| Formula | System | Method | Remark | Initial-state ΔBE(O 1s) vs. the O mean in the defect-free film [eV] | O 1s binding energy shift without final-state effects, relative to the same atom in the absence of the defect [eV] |
|---|---|---|---|---|---|
| amorphous-phase InGaZnO4 | O atom (bonded to 2 In and 2 Zn; 2.75 Å from the defect) at an O vacancy holding one H (charge +1; as H on metal; the missing O was bonded to 1 In, 2 Ga and 1 Zn; nearest metals Zn at 2.0 Å, Ga at 2.2 Å, In at 2.3 Å, Zn at 3.3 Å and Ga at 3.4 Å) | r2SCAN meta-GGA | not checked against measurements; a learned potential made the glass; includes a lasting rearrangement of the glass; without the cell's charged background, about 0.2 eV higher per unit of positive charge; with the core hole its sign may differ | -0.18 | -0.08 |
| amorphous In-Ga-Zn oxide (In:Ga:Zn = 1:3:2) | O atom (bonded to 1 In and 3 Ga; to 3 Ga without the defect; 3.65 Å from the defect) at an O vacancy holding two H (charge 0; as two H on metals; the missing O was bonded to 2 In, 1 Ga and 1 Zn; nearest metals In at 1.6 Å, Ga at 1.8 Å, Zn at 2.7 Å, In at 3.3 Å and Ga at 3.8 Å) | r2SCAN meta-GGA | not checked against measurements; a learned potential made the glass; the structure isn't a minimum in HSE06; includes a lasting rearrangement of the glass; with the core hole its sign may differ | -0.34 | 0.41 |
| a-GaZnO (Ga:Zn = 5:1) | O atom (bonded to 3 Ga; 3.20 Å from the defect) at interstitial H (charge -1; as a hydroxyl; nearest metals Ga at 2.3 Å, Zn at 2.8 Å, Ga at 3.0 Å, Ga at 3.1 Å and Ga at 3.1 Å) | r2SCAN meta-GGA | not checked against measurements; a learned potential made the glass; metals trap two of the electrons, and in HSE06 such forms are almost never as stable as charge +1; without the cell's charged background, about 0.2 eV higher per unit of positive charge; with the core hole its sign may differ | 0.38 | 0.05 |
| amorphous multicomponent oxide with In, Ga and Zn cations in a mole ratio of 4:1:1 | O atom (bonded to 2 In, 1 Ga and 1 Zn; to 3 In and 1 Zn without the defect; 1.82 Å from the defect) at an O vacancy (charge +2; the missing O was bonded to 3 In and 1 Ga; nearest metals Ga at 2.1 Å, In at 2.5 Å, In at 2.5 Å, In at 2.6 Å and Zn at 2.8 Å) | r2SCAN meta-GGA | not checked against measurements; a learned potential made the glass; without the cell's charged background, about 0.2 eV higher per unit of positive charge; with the core hole its sign may differ | 0.43 | 0.53 |
| amorphous multicomponent oxide with In, Ga and Zn cations in a mole ratio of 2:1:1 | O atom (bonded to 2 Ga and 1 Zn; to 1 In, 2 Ga and 1 Zn without the defect; 1.97 Å from the defect) at interstitial H (charge -1; as a hydroxyl; nearest metals Ga at 2.4 Å, Ga at 2.7 Å, In at 2.7 Å, Ga at 2.8 Å and Ga at 3.1 Å) | r2SCAN meta-GGA | not checked against measurements; a learned potential made the glass; the structure isn't a minimum in HSE06; it may ionize in a larger cell; metals trap two of the electrons, and in HSE06 such forms are almost never as stable as charge +1; without the cell's charged background, about 0.2 eV higher per unit of positive charge; with the core hole its sign may differ | -0.12 | -0.72 |
| a-InGaO (In:Ga = 3:1) | O atom (bonded to 1 In and 2 Ga; 3.13 Å from the defect) at an O vacancy (charge +2; the missing O was bonded to 2 In and 1 Ga; nearest metals In at 2.5 Å, In at 2.6 Å, Ga at 2.9 Å, Ga at 3.1 Å and In at 3.5 Å) | r2SCAN meta-GGA | not checked against measurements; a learned potential made the glass; without the cell's charged background, about 0.2 eV higher per unit of positive charge; with the core hole its sign may differ | 0.23 | 0.01 |